Calculated properties

Task: estimate the r²SCAN-L result for orthorhombic Ge₂C₃ (Imm2, #44) (constrained to the Si₂C₃ lattice).
Answer: D(E) averaged from about 0.2 eV below to about 0.2 eV above E_F 0.171 states/eV per atom